Simulation summary

Calculations on the neutral point defect Y_Ni (site 1 of 3) in AuNi4Y2As3 (space group P-4m2) (supercell size: 30 atoms, reference: pure elements) with LDA (remark: doubtful: it includes the strain energy of another functional's geometry) yield a defect formation enthalpy ΔHf of 0.49 eV.